Calculated properties

Task: estimate the r2SCAN result for Ca2PtRhSi2 [P21/m] (-1.5% biaxial strain in the (001) plane).
Answer: maximum first-shell Pt–neighbour separation r_max 3.159 Å and relative change in the (001) interplanar spacing 1.088 %

Task: estimate the PBEsol result for CoPtCu5 [Cm] (+1% biaxial strain in the (001) plane).
Answer: maximum first-shell Pt–neighbour separation r_max 2.637 Å and relative change in the (001) interplanar spacing -0.868 %

Q: What does r2SCAN give for PtCuF4 [No. 71] (uniaxial strain ε = +3% along [100])?
A: The maximum first-shell Pt–neighbour separation r_max is 1.988 Å and the mean transverse strain ε_trans is -0.640 %.

Task: estimate the r2SCAN result for Ir7Pt [No. 42] (uniaxial strain ε = -1.5% along [001]).
Answer: maximum first-shell Pt–neighbour separation r_max 2.772 Å and mean transverse strain ε_trans 0.430 %

Task: estimate the r2SCAN result for Pt2Ni3B2 [No. 12] (pressurized to 3 GPa).
Answer: maximum first-shell Pt–neighbour separation r_max 2.216 Å and volumetric strain -1.184 %

Task: estimate the r2SCAN result for Mo3PtB4 [No. 47] (uniaxial strain ε = +0.5% along [100]).
Answer: maximum first-shell Pt–neighbour separation r_max 2.364 Å and mean transverse strain ε_trans -0.186 %

Task: estimate the r2SCAN+D3(BJ) result for NbPt2S4Se2 [No. 12] (pressurized to 3 GPa).
Answer: maximum first-shell Pt–neighbour separation r_max 2.541 Å and volumetric strain -6.250 %

Task: estimate the r2SCAN result for NbPt3 [No. 59] ((001) biaxial strain, ε = -0.5%).
Answer: maximum first-shell Pt–neighbour separation r_max 2.852 Å and relative change in the (001) interplanar spacing 0.465 %